The band of the bend of OH bonded to Si (the higher in wavenumber of 2 such; one mode per cell) at the reacting site after the step O-H* + SiPh(OMe)3 → O-SiPh(OMe)2* + MeOH on alpha-cristobalite SiO2 (101) surface carrying 4.9 × 10¹⁴ single silanols/cm² (cell area 1.6 nm²) was studied in GGA-PBEsol (remark: not checked against measurements; the product may have lower forms; rough, from few k-points), where its sum of the two in-plane components of the infrared intensity per cell equals 43 km/mol. Within HSE06-D3(BJ)//r²SCAN+rVV10, the reaction O-H* + HfCl4 → O-HfCl3* + HCl (first ligand exchange) on hydroxylated α-Al2O3(0001), with 5.1 terminal OH and 5.1 bridging OH per nm² (1.37 nm² supercell) (remark: r2SCAN+rVV10 missed its lab check on barriers; a higher saddle may lie on the way) is found to have a barrier height measured from the separated reactants of -0.59 eV and a reverse barrier height measured from the adsorbed product state of 0.23 eV. Within HISS + transition-state theory with a kT/h prefactor, an N dangling bond (backed by two Si) near the interface of nitrided SiO2 on Si0.75Ge0.25(110) strained to Si (0.3 Å into the amorphous SiO2 from interface 2, total charge 0, reaction: N• + H2 → N-H + H) (remark: one path at one site in one model; the released atom ends up bonded, not free; the reactants have a lower arrangement; not checked against measurements) is found to have a common logarithm of the forward rate coefficient in s⁻¹, with zero-point correction, at 125 °C of 7.4 and a common logarithm of the forward rate coefficient in s⁻¹, with zero-point correction, at 400 °C of 9.9. The reaction N-H* + MoO2(acac)2 → N-MoO2(acac)* + Hacac (MoO2(acac)2 = bis(acetylacetonato)dioxomolybdenum) on AlN(0001), with NH2 on three in four of the top Al atoms and NH3 on the rest (1.00 nm² cell) was studied in r²SCAN+rVV10 (remark: not checked against measurements; other bonds change too; the polar slab has an unscreened field), where its reaction energy including product desorption, relative to the separated reactants equals 0.08 eV. Within DD-PBE0 on HSE06 geometries, interstitial Ti in monoclinic HfO2 (P21/c) (charge +1, spin 1/2, about Ci symmetry, nucleus: Ti with 6 O at 2.02 to 2.52 Å and 2 Hf at 2.51 Å, part of the defect and with the most spin) (remark: transition-metal guests' couplings missed their lab check; the orbital term is left out, and may be large) is found to have an A_dip(⁴⁷Ti) (A∥ = A_iso + 2A_dip) of -8.35 MHz. Within PBE0-D3(BJ) on r²SCAN+rVV10 geometries, the reaction Nb-O + H2O → Nb-OH + H-O of one molecule with one Nb-O bond in amorphous Nb2O5 network (attack on Nb bonded to 6 O, cleaving one typical 2 Å bond to O that bridges 2 Nb at 163°) (remark: barely checked against measurements; a learned potential made the glass; other bonds change too; probably about 0.2 eV too low, to judge by coupled cluster on molecules; the search is unsure in glasses with a metal; the attacked bond doesn't fully break) is found to have a TS energy (relative to the isolated molecule and bare glass) of 0.69 eV. N on O's site next to interstitial H in HfSiO4 (I41/amd) (charge -1, spin 1/2, about C1 symmetry, nucleus: Hf with 8 O at 2.18 to 2.31 Å, with the most spin) was studied in HSE (remark: hardly checked against measurements for such a metal; this charge is never the stable one; the orbital term is left out, and may be large; the isotropic part lacks core polarization), where its smallest-magnitude principal value of the ¹⁷⁷Hf hyperfine tensor equals -111 MHz, its ¹⁷⁷Hf A-tensor eigenvalue of intermediate magnitude equals -113 MHz and its largest-magnitude principal value of the ¹⁷⁷Hf hyperfine tensor equals -170 MHz. An O atom (bonded to 3 In; to 4 In without the defect; 3.00 Å from the defect) at an O vacancy holding one H (charge -1; as H on metal; the missing O was bonded to 2 In and 1 Ga; nearest metals In at 1.6 Å, In at 2.0 Å, In at 2.9 Å, In at 3.5 Å and Ga at 3.5 Å) in InGaZnO4 (amorphous, low density, 5.24 g/cm³) was studied in r²SCAN (remark: not checked against measurements; a learned potential made the glass; metals trap two of the electrons, and in HSE06 such forms are almost never as stable as charge +1; without the cell's charged background, about 0.2 eV higher per unit of positive charge; with the core hole its sign may differ), where its O 1s BE shift (initial state only) vs. mean O BE of the defect-free film equals -0.35 eV and its initial-state ΔBE(O 1s) vs. the same atom without the defect equals -0.35 eV. Within ωB97X-D3(BJ), gaseous Hf(NEt2) (name: (diethylamido)hafnium) is found to have a net Hirshfeld charge on the Hf atom of 0.12 e, a sum of Hirshfeld atomic charges over the diethylamido ligand of -0.12 e, a Hirshfeld spin population on the Hf atom of 0.98 and a diethylamido ligand spin population (Hirshfeld) of 0.02. polar orthorhombic (Pca21) HfO2 with Sn on 6.25% of the cation sites (stress-free, one quasi-random Hf30Sn2O64 cell) was studied in r²SCAN+rVV10, where its mean static k value at fixed strain equals 20.9, its εaa(0) at fixed strain, a being the long axis equals 18.4, its κ along b (static, fixed strain) equals 22.4 and its εc at fixed strain (static, polar axis) equals 21.7. Within r²SCAN-D4//ωB97X-D3(BJ), the gas-phase dissociative electron attachment e⁻ + SiF3(OCH2CF3) → SiF2(OCH2CF3)⁻ + F (remark: not checked against measurements) is found to have an Eth (thermochemical, 0 K) of 4.54 eV. a shorted capacitor of wurtzite AlN (0001) between Ti-ended TiB2(0001) electrodes (8 cation planes thick, AlB2-type TiB2 strained to fit the film, abrupt single-domain model) was studied in RPBE on r²SCAN+rVV10 geometries (remark: the same calculation in r2SCAN+rVV10 missed its lab check; includes any change in the interface's bonding), where its change in electron Schottky barrier height on polarization reversal (P away from minus toward the electrode) equals -1.87 eV.